First-principles data

formula  case  method  remark  result
gaseous MgF(OH)  name: fluoro(hydroxo)magnesium  G0W0@ωB97X-D3(BJ)//ωB97X-D3(BJ)  -  ionisation energy of occupied level 1, counted from the highest, degenerate levels grouped 11.4 eV
gaseous Mo(EtCp)2  name: bis(ethylcyclopentadienyl)molybdenum  G0W0@ωB97X-D3(BJ)//ωB97X-D3(BJ)  not checked against measurements  ionisation energy of occupied level 1, counted from the highest, degenerate levels grouped 5.6 eV; ionisation energy of occupied level 2, counted from the highest, degenerate levels grouped 6.4 eV; ionisation energy of occupied level 3, counted from the highest, degenerate levels grouped 6.6 eV; ionisation energy of occupied level 4, counted from the highest, degenerate levels grouped 6.8 eV; ionisation energy of occupied level 5, counted from the highest, degenerate levels grouped 8.2 eV; ionisation energy of occupied level 6, counted from the highest, degenerate levels grouped 8.4 eV
gaseous Mn(iPr-amd)  name: (N,N'-diisopropylacetamidinato)manganese  G0W0@ωB97X-D3(BJ)//ωB97X-D3(BJ)  not checked against measurements  ionisation energy of occupied level 1, counted from the highest, degenerate levels grouped 6.2 eV; ionisation energy of occupied level 2, counted from the highest, degenerate levels grouped 7.7 eV; ionisation energy of occupied level 3, counted from the highest, degenerate levels grouped 9.2 eV; ionisation energy of occupied level 4, counted from the highest, degenerate levels grouped 10.1 eV; ionisation energy of occupied level 5, counted from the highest, degenerate levels grouped 10.5 eV; ionisation energy of occupied level 6, counted from the highest, degenerate levels grouped 10.5 eV
gaseous SiF3(SMe)  name: trifluoro(methanethiolato)silane  G0W0@ωB97X-D3(BJ)//ωB97X-D3(BJ)  -  ionisation energy of occupied level 1, counted from the highest, degenerate levels grouped 10.4 eV; ionisation energy of occupied level 2, counted from the highest, degenerate levels grouped 12.3 eV; ionisation energy of occupied level 3, counted from the highest, degenerate levels grouped 13.8 eV; ionisation energy of occupied level 4, counted from the highest, degenerate levels grouped 15.6 eV; ionisation energy of occupied level 5, counted from the highest, degenerate levels grouped 15.8 eV; ionisation energy of occupied level 6, counted from the highest, degenerate levels grouped 16.2 eV
gaseous TiF2(OH)2  name: difluorodihydroxotitanium  G0W0@ωB97X-D3(BJ)//ωB97X-D3(BJ)  not checked against measurements  ionisation energy of occupied level 1, counted from the highest, degenerate levels grouped 12.7 eV; ionisation energy of occupied level 2, counted from the highest, degenerate levels grouped 13.1 eV; ionisation energy of occupied level 3, counted from the highest, degenerate levels grouped 13.5 eV; ionisation energy of occupied level 4, counted from the highest, degenerate levels grouped 14.6 eV; ionisation energy of occupied level 5, counted from the highest, degenerate levels grouped 15.2 eV; ionisation energy of occupied level 6, counted from the highest, degenerate levels grouped 15.7 eV
gaseous Ru(cod)(CO)3  name: tricarbonyl(1,5-cyclooctadiene)ruthenium  G0W0@ωB97X-D3(BJ)//ωB97X-D3(BJ)  not checked against measurements  ionisation energy of occupied level 1, counted from the highest, degenerate levels grouped 7.5 eV; ionisation energy of occupied level 2, counted from the highest, degenerate levels grouped 8.1 eV; ionisation energy of occupied level 3, counted from the highest, degenerate levels grouped 9.1 eV; ionisation energy of occupied level 4, counted from the highest, degenerate levels grouped 9.4 eV; ionisation energy of occupied level 5, counted from the highest, degenerate levels grouped 9.7 eV; ionisation energy of occupied level 6, counted from the highest, degenerate levels grouped 10.1 eV
gaseous RuI(CO)3  name: tricarbonyliodoruthenium  G0W0@ωB97X-D3(BJ)//ωB97X-D3(BJ)  not checked against measurements  ionisation energy of occupied level 1, counted from the highest, degenerate levels grouped 8.6 eV; ionisation energy of occupied level 2, counted from the highest, degenerate levels grouped 8.7 eV; ionisation energy of occupied level 3, counted from the highest, degenerate levels grouped 9.9 eV; ionisation energy of occupied level 4, counted from the highest, degenerate levels grouped 9.9 eV; ionisation energy of occupied level 5, counted from the highest, degenerate levels grouped 10.1 eV; ionisation energy of occupied level 6, counted from the highest, degenerate levels grouped 10.2 eV
gaseous Ir(CO)(NO)  name: carbonyl(nitrosyl)iridium  G0W0@ωB97X-D3(BJ)//ωB97X-D3(BJ)  not checked against measurements  ionisation energy of occupied level 1, counted from the highest, degenerate levels grouped 8.7 eV; ionisation energy of occupied level 2, counted from the highest, degenerate levels grouped 9.3 eV; ionisation energy of occupied level 3, counted from the highest, degenerate levels grouped 10.1 eV; ionisation energy of occupied level 4, counted from the highest, degenerate levels grouped 10.3 eV; ionisation energy of occupied level 5, counted from the highest, degenerate levels grouped 15.7 eV; ionisation energy of occupied level 6, counted from the highest, degenerate levels grouped 16.2 eV
gaseous TaCl4(OEt)  name: tetrachloro(ethoxo)tantalum  G0W0@ωB97X-D3(BJ)//ωB97X-D3(BJ)  not checked against measurements  ionisation energy of occupied level 1, counted from the highest, degenerate levels grouped 10.9 eV; ionisation energy of occupied level 2, counted from the highest, degenerate levels grouped 11.3 eV; ionisation energy of occupied level 3, counted from the highest, degenerate levels grouped 11.5 eV; ionisation energy of occupied level 4, counted from the highest, degenerate levels grouped 12.0 eV; ionisation energy of occupied level 5, counted from the highest, degenerate levels grouped 12.7 eV; ionisation energy of occupied level 6, counted from the highest, degenerate levels grouped 12.7 eV
gaseous SbF3  name: antimony trifluoride  G0W0@ωB97X-D3(BJ)//ωB97X-D3(BJ)  -  ionisation energy of occupied level 1, counted from the highest, degenerate levels grouped 12.5 eV
gaseous GeH(NMe2)2  name: bis(dimethylamido)hydridogermanium  G0W0@ωB97X-D3(BJ)//ωB97X-D3(BJ)  not checked against measurements  ionisation energy of occupied level 1, counted from the highest, degenerate levels grouped 7.0 eV; ionisation energy of occupied level 2, counted from the highest, degenerate levels grouped 8.1 eV; ionisation energy of occupied level 3, counted from the highest, degenerate levels grouped 8.6 eV; ionisation energy of occupied level 4, counted from the highest, degenerate levels grouped 8.9 eV; ionisation energy of occupied level 5, counted from the highest, degenerate levels grouped 9.8 eV; ionisation energy of occupied level 6, counted from the highest, degenerate levels grouped 11.6 eV
gaseous GeH2Cl2  name: dichlorogermane  G0W0@ωB97X-D3(BJ)//ωB97X-D3(BJ)  -  ionisation energy of occupied level 1, counted from the highest, degenerate levels grouped 11.8 eV; ionisation energy of occupied level 2, counted from the highest, degenerate levels grouped 12.2 eV; ionisation energy of occupied level 3, counted from the highest, degenerate levels grouped 14.0 eV; ionisation energy of occupied level 4, counted from the highest, degenerate levels grouped 14.0 eV; ionisation energy of occupied level 5, counted from the highest, degenerate levels grouped 14.4 eV; ionisation energy of occupied level 6, counted from the highest, degenerate levels grouped 19.0 eV
gaseous GaMe3(SMe2)  name: (dimethyl sulfide)trimethylgallium  G0W0@ωB97X-D3(BJ)//ωB97X-D3(BJ)  -  ionisation energy of occupied level 1, counted from the highest, degenerate levels grouped 9.1 eV
gaseous MgCl(NiPr2)  name: chloro(diisopropylamido)magnesium  G0W0@ωB97X-D3(BJ)//ωB97X-D3(BJ)  -  ionisation energy of occupied level 1, counted from the highest, degenerate levels grouped 7.8 eV
gaseous CF2ClCF2Cl  name: 1,2-dichlorotetrafluoroethane  G0W0@ωB97X-D3(BJ)//ωB97X-D3(BJ)  -  ionisation energy of occupied level 1, counted from the highest, degenerate levels grouped 12.6 eV; ionisation energy of occupied level 2, counted from the highest, degenerate levels grouped 12.9 eV; ionisation energy of occupied level 3, counted from the highest, degenerate levels grouped 13.1 eV; ionisation energy of occupied level 4, counted from the highest, degenerate levels grouped 13.3 eV; ionisation energy of occupied level 5, counted from the highest, degenerate levels grouped 13.8 eV; ionisation energy of occupied level 6, counted from the highest, degenerate levels grouped 15.5 eV
gaseous CrOF2  name: difluorooxochromium  G0W0@ωB97X-D3(BJ)//ωB97X-D3(BJ)  not checked against measurements  ionisation energy of occupied level 1, counted from the highest, degenerate levels grouped 11.8 eV; ionisation energy of occupied level 2, counted from the highest, degenerate levels grouped 11.9 eV; ionisation energy of occupied level 3, counted from the highest, degenerate levels grouped 13.9 eV; ionisation energy of occupied level 4, counted from the highest, degenerate levels grouped 14.2 eV; ionisation energy of occupied level 5, counted from the highest, degenerate levels grouped 14.7 eV; ionisation energy of occupied level 6, counted from the highest, degenerate levels grouped 14.8 eV